Computed values

compound  symmetry  method  formation energy [eV per atom]
orthorhombic Al6NiFe5  Cmmm, no. 65  DFT (r2SCAN)  -0.28